DFT results

Formula; System; Theory; Remark; Reverse barrier [eV]
clean Si(001)-2×1; reaction Si3H8(g) → Si3H7* + H* (dissociative adsorption) at neighbouring atoms of two dimers in one row (bare Si and bare Si), 2.36 nm² cell; rev-vdW-DF2//r²SCAN+rVV10; "r2SCAN+rVV10 missed its lab check on barriers; other bonds change too"; 3.00